## Ru3Co4 (100) surface (#12), 8.2 Å thick layer
DFT-PBE results
DOS within ~0.2 eV of EF: 1.649 states/eV per atom

## PdSi (P4/nmm)
SCAN results
DOS within ~0.2 eV of EF: 0.235 states/eV per atom
average Fermi velocity: 7.423 10⁵ m/s

## La2BiO2 (#139)
DFT-r2SCAN results
remark: doubtful
DOS within ~0.2 eV of EF: 0.149 states/eV per atom

## ordered Hf0.25Zr0.75 (0001) surface (#194), 5.1 Å thick layer
DFT-PBEsol results
DOS within ~0.2 eV of EF: 1.626 states/eV per atom